Crystal	Symmetry	Theory	Result
trigonal SnGe2Te3	P-3m1, no. 164	r2SCAN+rVV10	mean Bader charge (Sn) 0.67 e; mean Bader charge (Ge) 0.43 e; mean Bader charge (Te) -0.51 e
monoclinic AgMgSn2Te4	P2/m, no. 10	r2SCAN+rVV10	mean Bader charge (Ag) 0.22 e; mean Bader charge (Mg) 1.61 e; mean Bader charge (Sn) 0.75 e; mean Bader charge (Te) -0.83 e
triclinic C5H12Br3Cu2N	P-1, no. 2	r2SCAN+rVV10	mean Bader charge (N) -1.09 e; mean Bader charge (H) 0.11 e; mean Bader charge (Cu) 0.49 e; mean Bader charge (C) 0.11 e; mean Bader charge (Br) -0.58 e
CaCo3(P2O7)2	P21/c	r2SCAN+U	mean Bader charge (Ca) 1.71 e; mean Bader charge (Co) 1.49 e; mean Bader charge (P) 3.88 e; mean Bader charge (O) -1.55 e
orthorhombic AuZn6Ga2	Immm, no. 71	r²SCAN	mean Bader charge (Au) -0.97 e; mean Bader charge (Zn) 0.26 e; mean Bader charge (Ga) -0.31 e
cubic Ca12Bi4N3Se	Im-3m, no. 229	r2SCAN+rVV10	mean Bader charge (Ca) 1.36 e; mean Bader charge (Bi) -2.14 e; mean Bader charge (N) -2.07 e; mean Bader charge (Se) -1.57 e
rhombohedral La3Pd8Ag	R3m, no. 160	r²SCAN	mean Bader charge (La) 1.51 e; mean Bader charge (Pd) -0.54 e; mean Bader charge (Ag) -0.20 e
orthorhombic BiZr4Te3	Pmmn, no. 59	r2SCAN+rVV10	mean Bader charge (Bi) -0.98 e; mean Bader charge (Zr) 1.07 e; mean Bader charge (Te) -1.10 e
hexagonal ordered BaAuSb0.5As0.5	P-6m2, no. 187	r2SCAN+rVV10	mean Bader charge (Ba) 1.36 e; mean Bader charge (Au) -0.73 e; mean Bader charge (Sb) -0.49 e; mean Bader charge (As) -0.78 e
La6CrO12	R-3	r²SCAN	mean Bader charge (La) 2.13 e; mean Bader charge (Cr) 2.30 e; mean Bader charge (O) -1.25 e
monoclinic Sr2Sb2O2Te3	C2/m, no. 12	r2SCAN+rVV10	mean Bader charge (Sr) 1.56 e; mean Bader charge (Sb) 1.08 e; mean Bader charge (O) -1.38 e; mean Bader charge (Te) -0.84 e
FeIn2SbO7	Imma	r2SCAN+U	mean Bader charge (Fe) 1.96 e; mean Bader charge (In) 2.00 e; mean Bader charge (Sb) 3.10 e; mean Bader charge (O) -1.29 e
tetragonal Zr2RhIn	P4/mmm, no. 123	r²SCAN	mean Bader charge (Zr) 1.22 e; mean Bader charge (Rh) -1.57 e; mean Bader charge (In) -0.86 e
orthorhombic TiCrSi2	Pbam, no. 55	r²SCAN	mean Bader charge (Ti) 1.37 e; mean Bader charge (Cr) 0.17 e; mean Bader charge (Si) -0.77 e
orthorhombic ErNi5Si3	Pnma, no. 62	r²SCAN	mean Bader charge (Er) 1.65 e; mean Bader charge (Ni) -0.42 e; mean Bader charge (Si) 0.16 e
V6Ge2P	P-62m	r²SCAN	mean Bader charge (V) 0.76 e; mean Bader charge (Ge) -1.34 e; mean Bader charge (P) -1.86 e
monoclinic ordered Na0.5Li0.5CuO2	Cm, no. 8	r²SCAN	mean Bader charge (Na) 0.87 e; mean Bader charge (Li) 0.90 e; mean Bader charge (Cu) 1.27 e; mean Bader charge (O) -1.08 e
Mg2InSi	P21/m	r²SCAN	mean Bader charge (Mg) 1.53 e; mean Bader charge (In) -0.80 e; mean Bader charge (Si) -2.25 e
monoclinic C10H8Cl2HgN2S2	C2/c, no. 15	r2SCAN+rVV10	mean Bader charge (N) -1.32 e; mean Bader charge (H) 0.10 e; mean Bader charge (Hg) 0.89 e; mean Bader charge (C) 0.18 e; mean Bader charge (S) 0.12 e; mean Bader charge (Cl) -0.56 e
monoclinic Cu2GeO3	Cc, no. 9	r²SCAN	mean Bader charge (Cu) 0.67 e; mean Bader charge (Ge) 2.41 e; mean Bader charge (O) -1.25 e
rhombohedral CaRhPd2Ga4	R-3m, no. 166	r²SCAN	mean Bader charge (Ca) 1.40 e; mean Bader charge (Rh) -0.70 e; mean Bader charge (Pd) -0.78 e; mean Bader charge (Ga) 0.22 e
tetragonal CoRh5Ir4	P4/mmm, no. 123	r²SCAN	mean Bader charge (Co) 0.37 e; mean Bader charge (Rh) 0.01 e; mean Bader charge (Ir) -0.11 e
monoclinic ZnGe(PO4)2	C2/m, no. 12	r²SCAN	mean Bader charge (Zn) 1.46 e; mean Bader charge (Ge) 2.67 e; mean Bader charge (P) 3.89 e; mean Bader charge (O) -1.49 e
Cs2PS4	P21/m	r2SCAN+rVV10	mean Bader charge (Cs) 0.83 e; mean Bader charge (P) 1.73 e; mean Bader charge (S) -0.85 e
Co2Mn3Cr3O16	Cm	r2SCAN+U	mean Bader charge (Co) 1.63 e; mean Bader charge (Mn) 1.99 e; mean Bader charge (Cr) 2.07 e; mean Bader charge (O) -0.97 e
monoclinic PaReAl2	P21/m, no. 11	r²SCAN	mean Bader charge (Pa) 1.20 e; mean Bader charge (Re) -3.32 e; mean Bader charge (Al) 1.06 e
Magnéli phase V4O7	-	r2SCAN+U	mean Bader charge (V) 2.09 e; mean Bader charge (O) -1.19 e
tetragonal Ca2CuAg	P4/mmm, no. 123	r²SCAN	mean Bader charge (Ca) 1.31 e; mean Bader charge (Cu) -1.36 e; mean Bader charge (Ag) -1.26 e
triclinic C15H16N2O3	P-1, no. 2	r2SCAN+rVV10	mean Bader charge (C) 0.34 e; mean Bader charge (H) 0.07 e; mean Bader charge (O) -1.23 e; mean Bader charge (N) -1.32 e
monoclinic C18H12Br2O2	P21, no. 4	r2SCAN+rVV10	mean Bader charge (C) 0.10 e; mean Bader charge (H) 0.05 e; mean Bader charge (O) -1.16 e; mean Bader charge (Br) -0.06 e
Mn3FePt12	P4/mmm	r²SCAN	mean Bader charge (Mn) 1.12 e; mean Bader charge (Fe) 1.06 e; mean Bader charge (Pt) -0.37 e
tetragonal YNi2Ge2	I4/mmm, no. 139	r²SCAN	mean Bader charge (Y) 1.74 e; mean Bader charge (Ni) -0.37 e; mean Bader charge (Ge) -0.50 e